{"compound": "CrRuP (201)", "space_group": "#62", "method": "r2SCAN", "surface energy per unit area [J m⁻²]": 2.04}
{"compound": "FeInO3 (021)", "space_group": "#62", "method": "r2SCAN", "remark": "perhaps lowered by a distortion", "surface energy per unit area [J m⁻²]": 1.23}
{"compound": "antimony dioxide (110)", "space_group": "#5", "method": "r2SCAN", "surface energy per unit area [J m⁻²]": 0.25}
{"compound": "VMo (015)", "space_group": "#74", "method": "r2SCAN", "surface energy per unit area [J m⁻²]": 3.21}
{"compound": "BaBiAs2", "space_group": "C2/m", "system": "(201) surface", "method": "r2SCAN", "surface energy per unit area [J m⁻²]": 0.42}
{"compound": "Mn6PtSi (10-10)", "space_group": "#187", "method": "r2SCAN", "surface energy per unit area [J m⁻²]": 1.56}
{"compound": "ThMn2AlGe (103)", "space_group": "#107", "method": "r2SCAN", "surface energy per unit area [J m⁻²]": 1.31}
{"compound": "Tl4In2Se5 (11-23)", "space_group": "#157", "method": "r2SCAN+rVV10", "surface energy per unit area [J m⁻²]": 0.36}
{"compound": "FeAsTe", "space_group": "P21/c", "system": "(100) surface, no spin", "method": "r2SCAN", "surface energy per unit area [J m⁻²]": 0.82}
{"compound": "Fr2RbScF6 (111)", "space_group": "#225", "method": "r2SCAN", "surface energy per unit area [J m⁻²]": 0.32}
{"compound": "AgSbSe (001)", "space_group": "#14", "method": "r2SCAN+rVV10", "surface energy per unit area [J m⁻²]": 0.30}
{"compound": "CoIr (112)", "space_group": "#141", "method": "r2SCAN", "surface energy per unit area [J m⁻²]": 2.18}
{"compound": "Sr2NiO4 (210)", "space_group": "#227", "method": "r2SCAN", "remark": "perhaps lowered by a distortion", "surface energy per unit area [J m⁻²]": 0.19}
{"compound": "Ba2Ru3O9 (110)", "space_group": "#197", "method": "r2SCAN", "surface energy per unit area [J m⁻²]": 0.93}
{"compound": "ordered CaTe0.2S0.8 (10-17)", "space_group": "#166", "method": "r2SCAN+rVV10", "surface energy per unit area [J m⁻²]": 0.68}
{"compound": "NaCdInBi2 (310)", "space_group": "#10", "method": "r2SCAN+rVV10", "surface energy per unit area [J m⁻²]": 0.42}
{"compound": "Y7Zn2H10 (001)", "space_group": "#139", "method": "PBEsol", "surface energy per unit area [J m⁻²]": 1.48}
{"compound": "MgTi5Cr6Ge6 (100)", "space_group": "#38", "method": "r2SCAN", "surface energy per unit area [J m⁻²]": 1.66}
{"compound": "tetragonal Mn2B", "space_group": "I4/mcm", "system": "(101) surface", "method": "r2SCAN", "surface energy per unit area [J m⁻²]": 2.35}
{"compound": "silicon(IV) fluoride (321)", "space_group": "#217", "method": "r2SCAN", "surface energy per unit area [J m⁻²]": 0.05}
{"compound": "MgOs2O6 (10-11)", "space_group": "#150", "method": "r2SCAN", "surface energy per unit area [J m⁻²]": 1.63}
{"compound": "V3CoNi2Si3 (140)", "space_group": "#38", "method": "r2SCAN", "surface energy per unit area [J m⁻²]": 2.49}
{"compound": "Zr2Co2In (001)", "space_group": "#127", "method": "r2SCAN", "surface energy per unit area [J m⁻²]": 1.79}
{"compound": "YScVFe3 (10-11)", "space_group": "#186", "method": "r2SCAN", "surface energy per unit area [J m⁻²]": 1.80}
{"compound": "TiCrSn4", "space_group": "F222", "system": "(001) surface", "method": "r2SCAN", "surface energy per unit area [J m⁻²]": 0.69}
{"compound": "MoRe4C3 (10-10)", "space_group": "#187", "method": "r2SCAN", "surface energy per unit area [J m⁻²]": 3.69}
{"compound": "Tc4CN (0001)", "space_group": "#187", "method": "r2SCAN", "surface energy per unit area [J m⁻²]": 1.88}
{"compound": "CaBi2O6", "space_group": "P-31m", "system": "(11-21) surface", "method": "r2SCAN", "surface energy per unit area [J m⁻²]": 0.78}
{"compound": "AgScF6 (311)", "space_group": "#225", "method": "r2SCAN", "surface energy per unit area [J m⁻²]": 0.40}
{"compound": "LiMgSc5V2N8 (001)", "space_group": "#10", "method": "r2SCAN", "surface energy per unit area [J m⁻²]": 0.55}
{"compound": "Ta4Si3 (411)", "space_group": "#220", "method": "r2SCAN", "surface energy per unit area [J m⁻²]": 2.06}
{"compound": "Ba2LaF7 (031)", "space_group": "#71", "system": "differently terminated", "method": "r2SCAN", "surface energy per unit area [J m⁻²]": 0.57}